Calculated properties

Calculations on the gas-phase ion-pair formation e⁻ + PH2(NEtMe) → PH(NEtMe)⁺ + H⁻ + e⁻ with ωB97M-V//ωB97X-D3(BJ) (remark: not checked against measurements) yield a thermochemical threshold at 0 K of 8.90 eV.

Calculations on CaBr⁺ formation from gas-phase CaBr2 (e⁻ + CaBr2 → CaBr⁺ + Br + 2e⁻) with CCSD(T)//ωB97X-D3(BJ) (remark: not checked against measurements) yield a thermochemical threshold at 0 K of 10.41 eV.

With B2GP-PLYP-D3(BJ)//ωB97X-D3(BJ), we obtain for the gas-phase dissociative ionization e⁻ + Hf(NH2)(NMe2)3 → Hf(NH2)(NMe2)2⁺ + NMe2 + 2 e⁻ (remark: not checked against measurements) a thermochemical threshold at 0 K of 9.52 eV.

With ωB97M-V//ωB97X-D3(BJ), we obtain for the gas-phase dissociative ionization e⁻ + HfEt(NMe2)2 → Hf(NMe2)2 + C2H5⁺ + 2 e⁻ (remark: not checked against measurements) a thermochemical threshold at 0 K of 10.64 eV.

Calculations on ion-pair dissociation of gaseous Bi(NH2) into Bi⁺ and NH2⁻ by electron impact with B2GP-PLYP-D3(BJ)//ωB97X-D3(BJ) (remark: not checked against measurements; an atom's spin-orbit lowering may be too small) yield a thermochemical threshold at 0 K of 8.61 eV.

With PBE0-D3(BJ)//ωB97X-D3(BJ), we obtain for the gas-phase dissociative electron attachment e⁻ + SiHEt → SiEt⁻ + H (remark: not checked against measurements) a thermochemical threshold at 0 K of 2.13 eV.

Calculations on F⁺ fragment ion production via e⁻ + SF3Br → SF2Br + F⁺ + 2e⁻ in the gas phase with ωB97M-V//ωB97X-D3(BJ) (remark: not checked against measurements) yield a thermochemical threshold at 0 K of 21.18 eV.

Calculations on the gas-phase DI process e⁻ + InF2(NH2) → 2e⁻ + InF2⁺ + NH2 with PBE0-D3(BJ)//ωB97X-D3(BJ) (remark: not checked against measurements) yield a thermochemical threshold at 0 K of 11.79 eV.

Calculations on H⁺ fragment ion production via e⁻ + SiH3(SH) → SiH2(SH) + H⁺ + 2e⁻ in the gas phase with ωB97M-V//ωB97X-D3(BJ) (remark: not checked against measurements) yield a thermochemical threshold at 0 K of 17.29 eV.

With ωB97M-V//ωB97X-D3(BJ), we obtain for the gas-phase dissociative electron attachment e⁻ + LaMe2(OH) → LaMe2 + OH⁻ (remark: not checked against measurements) a thermochemical threshold at 0 K of 3.70 eV.

With r2SCAN-D4//ωB97X-D3(BJ), we obtain for dissociative electron attachment to gas-phase Rh(SiH3)(CO) forming SiH3⁻ and Rh(CO) (remark: not checked against measurements) a thermochemical threshold at 0 K of 1.70 eV.

With PBE0-D3(BJ)//ωB97X-D3(BJ), we obtain for the gas-phase dissociative electron attachment e⁻ + Al(O)H → AlH + O⁻ (remark: not checked against measurements) a thermochemical threshold at 0 K of 3.66 eV.

Calculations on the gas-phase DEA reaction e⁻ + SnH → Sn⁻ + H with PBE0-D3(BJ)//ωB97X-D3(BJ) (remark: not checked against measurements) yield a thermochemical threshold at 0 K of 1.22 eV.

With CCSD(T)//ωB97X-D3(BJ), we obtain for ion-pair production in the gas phase (e + AsO(OH)2 → As(OH)2⁺ + O⁻ + e) (remark: not checked against measurements) a thermochemical threshold at 0 K of 9.72 eV.

With CCSD(T)//ωB97X-D3(BJ), we obtain for the gas-phase dissociative ionization e⁻ + SnH3(SiH3) → SnH3⁺ + SiH3 + 2 e⁻ (remark: not checked against measurements) a thermochemical threshold at 0 K of 10.45 eV.

Calculations on the gas-phase dissociative ionization e⁻ + SiH2(CF3) → SiH2⁺ + CF3 + 2 e⁻ with B2GP-PLYP-D3(BJ)//ωB97X-D3(BJ) (remark: not checked against measurements) yield a thermochemical threshold at 0 K of 11.53 eV.